DFT results

gaseous Ag(PF3), name: (trifluorophosphine)silver
functional: binary-encounter-Bethe (BEB) theory on Hartree-Fock orbitals with an ωB97M-V threshold
remark: not checked against measurements; Hartree-Fock's electronic state may differ from DFT's
total electron-impact ionization cross section at 50 eV: 8.78 Å²
total electron-impact ionization cross section at 70 eV: 9.75 Å²
total electron-impact ionization cross section at 100 eV: 10.0 Å²
total electron-impact ionization cross section at 200 eV: 8.85 Å²
total electron-impact ionization cross section at 500 eV: 5.73 Å²
total electron-impact ionization cross section at 1000 eV: 3.63 Å²

gaseous Ga(EtCp)Me2, name: (ethylcyclopentadienyl)dimethylgallium
functional: binary-encounter-Bethe (BEB) theory on Hartree-Fock orbitals with an ωB97M-V threshold
remark: not checked against measurements
total electron-impact ionization cross section at 50 eV: 23.6 Å²
total electron-impact ionization cross section at 70 eV: 25.0 Å²
total electron-impact ionization cross section at 100 eV: 24.3 Å²
total electron-impact ionization cross section at 200 eV: 19.3 Å²
total electron-impact ionization cross section at 500 eV: 11.5 Å²
total electron-impact ionization cross section at 1000 eV: 7.02 Å²

gaseous SiMe2(OSiH3), name: dimethyl(siloxo)silicon
functional: binary-encounter-Bethe (BEB) theory on Hartree-Fock orbitals with an ωB97M-V threshold
remark: not checked against measurements
total electron-impact ionization cross section at 50 eV: 13.5 Å²
total electron-impact ionization cross section at 70 eV: 14.2 Å²
total electron-impact ionization cross section at 100 eV: 13.7 Å²
total electron-impact ionization cross section at 200 eV: 10.7 Å²
total electron-impact ionization cross section at 500 eV: 6.19 Å²
total electron-impact ionization cross section at 1000 eV: 3.73 Å²

gaseous Rh(allyl), name: (allyl)rhodium
functional: binary-encounter-Bethe (BEB) theory on Hartree-Fock orbitals with an ωB97M-V threshold
remark: not checked against measurements; Hartree-Fock's electronic state may differ from DFT's
total electron-impact ionization cross section at 50 eV: 14.3 Å²
total electron-impact ionization cross section at 70 eV: 14.9 Å²
total electron-impact ionization cross section at 100 eV: 14.5 Å²
total electron-impact ionization cross section at 200 eV: 11.6 Å²
total electron-impact ionization cross section at 500 eV: 6.88 Å²
total electron-impact ionization cross section at 1000 eV: 4.19 Å²